* HBr adsorbed on OH-terminated amorphous SiO2 (4.1 OH nm⁻²), coverage 0.69 per nm², intact: r2SCAN+rVV10 (remark: one small patch, and a learned potential made the glass; the surface is metastable, as it has a lower form) minimum H-bond length, adsorbate Br-H···O (H···acceptor distance) 1.60 Å, largest change in Br-H bond length on adsorption 0.076 Å
* HfCp2Cl2 adsorbed on β-Si3N4(0001) with 6.0 NH2 and 6.0 NH per nm², coverage 0.67 per nm², intact: r2SCAN+rVV10 shortest N-H···Cl hydrogen bond length, from surface H to acceptor Cl 2.45 Å, largest change in Hf-Cl bond length on adsorption 0.035 Å, largest change in Hf-C bond length on adsorption -0.029 Å, largest Δd(C-C) on adsorption 0.015 Å